Calculated properties

DFT (r2SCAN) gives Fe<sub>2</sub>GaNNi (P4/mmm) a real part of the dielectric constant at a wavelength of 633 nm of 8.2 and an ε<sub>2</sub> at 633 nm of 23. DFT (r2SCAN) gives Ca<sub>2</sub>Ge<sub>4</sub>Ni<sub>3</sub>Ru (P-4m2) a real part of the dielectric constant at a wavelength of 633 nm of -7.0 and an ε<sub>2</sub> at 633 nm of 16. DFT (r2SCAN) predicts that Au<sub>2</sub>CaGa<sub>2</sub>Zn<sub>2</sub> (R-3m) has a real part of the dielectric constant at a wavelength of 633 nm of -8.8 and an ε<sub>2</sub> at 633 nm of 10. DFT (r2SCAN) predicts that In<sub>2</sub>La<sub>3</sub>Pd<sub>3</sub>Sn (Amm2) has a real part of the dielectric constant at a wavelength of 633 nm of 1.7 and an ε<sub>2</sub> at 633 nm of 19. DFT (r2SCAN) gives Pd<sub>5</sub>ScSi (P4/mmm) a real part of the dielectric constant at a wavelength of 633 nm of 13 and an ε<sub>2</sub> at 633 nm of 32. r2SCAN+rVV10 predicts that BiCaZn (C2/m) has a real part of the dielectric constant at a wavelength of 633 nm of 17 and an ε<sub>2</sub> at 633 nm of 18. DFT (r2SCAN) predicts that BaCoRuAs2 (I-4m2) has a real part of the dielectric constant at a wavelength of 633 nm of 1.9 and an ε<sub>2</sub> at 633 nm of 14. DFT (r2SCAN) gives Al<sub>3</sub>Hf<sub>5</sub>N (P6<sub>3</sub>/mcm) a real part of the dielectric constant at a wavelength of 633 nm of -0.42 and an ε<sub>2</sub> at 633 nm of 24.